DFT results

When the (100) surface plane of Rh₃MgB in Pm3̄m is calculated with r²SCAN+rVV10, the surface formation energy is 2.25 J m⁻². We ran r2SCAN on the (103) surface plane of Ru₂MnV₄Ti in P4/mmm and found that its surface formation energy is 2.81 J m⁻².